At the r2SCAN on HSE06 geometries level, the Y-Ta pair (Y_Zr–Ta_Zr) in monoclinic ZrO2 (P21/c) (q = -1, S = 1/2, approximately C1 symmetry) shows a summed spin population Σρ(O) of 0.25 electrons, a summed spin population Σρ(Ta) of 0.59 electrons, a summed spin population Σρ(Y) of 0.00 electrons and a summed spin population Σρ(Zr) of 0.17 electrons.